HSE06 gives Ga5LuZn in P4/mmm a calculated energy band gap of 0.00 eV.